Calculations on trigonal Zn3SSe2 (P3m1) with DFT-r2SCAN yield a volume of 22 Å³/atom.

With SevenNet-0 (machine-learned potential), we obtain for tetragonal Ti2Cu2Co2ZnAl (P-4m2) an energy of formation of -0.4 eV/atom.

With SCAN, we obtain for hexagonal MnGa2Al6 (P-62m) (remark: doubtful) a density of states within about 0.2 eV of the Fermi level of 0.313 states/eV per atom.

With WC, we obtain for monoclinic Rb2SnCl4 (C2/m) a calculated band gap of 2.5 eV.

Calculations on rhombohedral Pb3Sn2O7 (R-3c) with MS-PBEl (remark: doubtful: it includes the strain energy of another functional's geometry) yield an energy of formation of -1.1 eV/atom.

With r2SCAN+rVV10, we obtain for rhombohedral Ni2SSe2 (R-3m) (under 1.5 GPa pressure) a density of states within about 0.2 eV of the Fermi level of 0.602 states/eV per atom.

With DFT-PBEsol, we obtain for orthorhombic LiSr2AgP2 (Amm2) a hole mass (harmonic mean over directions) of 0.197 m_e and an energy relative to the P-6m2 order of 0.765 meV/atom.

With MS-PBEl, we obtain for tetragonal ordered Nb0.75Ta0.25Co (P4/mmm) (remark: doubtful) a spin polarisation near the Fermi level of 19.96 %.

With DFT (LDA), we obtain for NaLaTi2O6 (P4/mmm) (remark: doubtful: it includes the strain energy of another functional's geometry) an energy of formation of -3.4 eV/atom.

With rVV10, we obtain for monoclinic ordered Mg1.5Cd0.5Hf2Pd3 (Pm) an energy of formation of -0.5 eV/atom.

Calculations on rhombohedral ordered Sn0.5Si1.5O3 (R3) (using the SnGe3O6 cell parameters) with DFT-HSE06 yield a calculated band gap of 2.8 eV.

With DFT-HSE06, we obtain for MgGa2S2Se2 (P1) a density of 3.794 g/cm³, a mean distance to the nearest neighbour of 2.351 Å, a lattice constant a of 5.645 Å, a lattice constant b of 5.677 Å, a lattice constant c of 6.556 Å and a mean distance from the Mg site to its 4 nearest neighbours of 2.525 Å.